First-principles data

crystal & space group & system & theory & remark & result \\
\hline
hydroxylated m-HfO$_{2}$ ($\bar{1}$11) with 2.3/nm² terminal OH and 2.3/nm² bridging OH, subsequently modified by adding HCl (0.8/nm²) & - & recoil ejection of H2O from the surface, single trajectory, recoil energy 1.709 eV, whole H$_{2}$O group kicked along the outward surface normal, 1 O–Hf bond to the surface, group's O atom 0.59 Å below the topmost atom, 1.31 nm² cell, 0 K & r²SCAN molecular dynamics & may be off, as the trajectory didn't conserve energy well & F$_{restoring}$ on H$_{2}$O at t = 13.3 fs 1.13 eV/Å; F$_{restoring}$ on H$_{2}$O at t = 28.3 fs 0.70 eV/Å; F$_{restoring}$ on H$_{2}$O at t = 47.8 fs 0.42 eV/Å; F$_{restoring}$ on H$_{2}$O at t = 70.3 fs 0.21 eV/Å; F$_{restoring}$ on H$_{2}$O at t = 97.3 fs 0.11 eV/Å \\
theta-Al2O3 & C2/m & N on O's site next to N on O's site, charge +1, spin 1/2, on the O site with 3 Al at a mean 1.79 Å and the O site with 3 Al at a mean 1.79 Å, about C2h symmetry, nucleus: Al with 4 O at 1.75 to 1.80 Å, 4.56 Å from the atom with the most spin, mean of 4 alike & DD-PBE0 on HSE06 geometries & this charge is never the stable one & ²⁷Al C$_{Q}$ 6.07 MHz; net spin within the atom's Voronoi cell 0.001 electrons \\
CH$_{3}$CH$_{2}$I* decomposition into C$_{2}$H$_{5}$* and I* on ruthenium (0001) precovered with 4.9 C$_{2}$H$_{5}$ nm⁻² & - & cell cross-section 1.02 nm^2 & harmonic transition-state theory on RPBE//rev-vdW-DF2 & the layer has a lower arrangement that the search missed; the program warned about an electronic state; the search may have missed a lower arrangement of the layer; the reactant is unbound in this method, so this means little & log10 of the forward rate constant in s⁻¹ at 200 °C 5.8; log10 of the forward rate constant in s⁻¹ at 300 °C 7.0; log10 of the forward rate constant in s⁻¹ at 400 °C 7.9 \\
β-Si$_{3}$N$_{4}$(0001) surface with 6.0 F atoms and 6.0 NH groups per nm² & - & etch step (*N)2(*NH)SiF + COF2(g) → (*N)2SiF2 + *NH(COF) (COF2 breaking the Si-N back bond (to *NH)), supercell cross-section 1.50 nm² & r²SCAN+rVV10 & this method missed its lab check on barriers & activation energy from the adsorbed state 2.52 eV; TS energy relative to isolated reactants 2.14 eV; reverse barrier height 0.60 eV; effective barrier (largest energy rise from an earlier to a later state along the pathway) 2.52 eV \\
alpha-quartz SiO$_{2}$ & P3$_{2}$21, #154 & (Na$_{\mathrm{i}}$–C$_{\mathrm{Si}}$) defect complex, charge 0, spin 1/2, about C1 symmetry, nucleus: Na with 6 O at 2.10 to 2.77 Å, part of the defect, 2.91 Å from the atom with the most spin & HSE06 & the isotropic part lacks core polarization & ²³Na Fermi contact term 9.59 MHz; anisotropic HFCC b for Na-23 (A$_{parallel}$ = a + 2b) 0.83 MHz \\
β-Ga$_{2}$O$_{3}$ & - & Ti$_{\mathrm{Ga}}$ center, on Ga bonded to 6 O at 2.00 Å on average, magnetization 0 μB per cell at charge +1 and 1 μB per cell at charge 0 & r²SCAN & from an extrapolated curve; such barriers missed their lab check, and real ones can be far lower & classical e⁻ capture barrier (CCD curve crossing, q$_{initial}$ = +1) 0.18 eV; nonradiative electron capture barrier in the Marcus approximation, charge state +1 before capture 0.19 eV \\
amorphous-phase InGaZnO$_{4}$ & - & reaction Zn-O + H2 → Zn-H + H-O of one molecule with one Zn-O bond, at one 1.99 Å bond picked for a low product, with the attacked Zn bonded to 4 O, and the leaving O to 1 Ga, 1 Zn and 1 In at angles of 100° and 116° to the bond & r²SCAN+rVV10 & not checked against measurements; a learned potential made the glass; other bonds change too; the search is unsure in glasses with a metal; includes a lasting rearrangement of the glass & pre-reaction complex (PRC) formation energy from the free gas molecule and the empty glass host 0.79 eV \\
3C-SiC & F$\bar{4}$3m, #216 & Cu$_{\mathrm{Si}}$ center, 3C polytype, charge +1, spin 1, about C3v symmetry, nucleus: Si with 4 C at 1.87 to 1.90 Å, 3.13 Å from the atom with the most spin, mean of 3 alike & HSE06 & the isotropic part lacks core polarization & ²⁹Si A-tensor principal component of least magnitude -2.41 MHz; intermediate-magnitude principal value of the ²⁹Si hyperfine tensor -2.66 MHz; largest-magnitude principal value of the ²⁹Si hyperfine tensor -3.85 MHz \\
antipolar orthorhombic (Pbca) HfO$_{2}$ doped with 3.12 cat.% Be, charge-compensated by oxygen vacancies on 1.56% of the O sites & - & ε$_{xx}$ = ε$_{yy}$ = +2% referred to the polar phase's (111) plane, this phase's own lowest-energy orientation, one SQS realization, Hf$_{31}$BeO$_{63}$ & r²SCAN & not checked against measurements & shortest lattice parameter of the pseudocubic cell 5.073 Å; pseudocubic lattice parameter b$_{pc}$, with a$_{pc}$ ≤ b$_{pc}$ ≤ c$_{pc}$ 5.087 Å; largest pseudocubic lattice parameter 5.279 Å \\
the reaction MoCp(CO)2(NO)* → Mo(cyclo[CCHCHCHCH])(CO)2(NO)* + H* on Mo(111) & - & - & r²SCAN+rVV10//rev-vdW-DF2 & the same calculation in rev-vdW-DF2 missed its lab check; an adsorbate's ring lies on the surface, and has nearly left its metal; the barrier may be too low, as DFT didn't follow the whole path; it probably has a faster way to split & transition-state energy relative to the adsorbed reactant 1.12 eV \\
TiSi$_{2}$(001) (Strukturbericht C54, clean surface) & - & surface Ti atom (bonded to 8 Si, and to Cl and W of the adsorbate; level with the adsorbate-free surface's top heavy atom; one of 2 alike) beside reacted WCl6 (split into Cl3W (on Si and Ti) and 3 × Cl (on Ti)), θ = 0.64 nm⁻² & PBEsol ΔSCF on r²SCAN+rVV10 geometries & its lab check passed, but had no case like this; the thin slab distorts; the surface is metastable, as it has a lower form; its calibration, in a metal, may not carry over; other products may be lower & BE(Ti 2p3/2) relative to the Fermi edge with single-line experimental calibration 453.95 eV \\
clean Ge(001)-(2×1) surface & - & reaction GeH3C4H9(g) → GeH2C4H9* + H* (dissociative adsorption) at the two atoms of one dimer (bare Ge and bare Ge), periodic surface cell, 2.56 nm² & transition-state theory on HSE06-D3(BJ)//r²SCAN+rVV10 & r2SCAN+rVV10 missed its lab check on barriers & common logarithm of the rate constant in s⁻¹ for the adsorbed reactant to cross the barrier at 300 °C 6.8; common logarithm of the rate constant in s⁻¹ for the adsorbed reactant to cross the barrier at 400 °C 7.6; common logarithm of the rate constant in s⁻¹ for the adsorbed reactant to cross the barrier at 500 °C 8.2 \\